First-principles data

tetragonal aluminium arsenate (I-4) by G0W0@r2SCAN -> G0W0 Fermi surface complexity factor for holes 3.1, G0W0 hole effective mass along the lightest direction 13.59 m0, G₀W₀ quasiparticle hole mass in the direction of largest mass 18.82 m0, assured Fermi surface complexity factor for holes from G0W0 1.7, assured valence-band density of states effective mass in the G0W0 approximation 13.55 m0
cubic Al₃As₄Ga (P-43m) by G0W0@r2SCAN -> G0W0 Fermi surface complexity factor for holes 2.1, G0W0 hole effective mass along the lightest direction 0.52 m0, G₀W₀ quasiparticle hole mass in the direction of largest mass 0.52 m0, assured Fermi surface complexity factor for holes from G0W0 2.1, assured valence-band density of states effective mass in the G0W0 approximation 0.85 m0